Compound, Case, Functional, Remark, Initial-state Ga 1s binding-energy shift (relative to its element's mean in the defect-free film) [eV], Initial-state Ga 1s binding-energy shift (relative to the same atom without the defect) [eV]
amorphous InGaZnO4 cooled from the melt at 270 K/ps, "Ga atom (bonded to 5 O; 3.48 Å from the defect) at interstitial H (charge -1; as a hydroxyl; nearest metals Ga at 2.5 Å, Zn at 2.6 Å, Zn at 2.7 Å, In at 2.7 Å and Zn at 2.8 Å)", r2SCAN meta-GGA, "not checked against measurements; a learned potential made the glass; it may ionize in a larger cell; metals trap two of the electrons, and in HSE06 such forms are almost never as stable as charge +1; includes a lasting rearrangement of the glass; without the cell's charged background, about 0.2 eV higher per unit of positive charge; with the core hole its sign may differ", -0.01, 0.10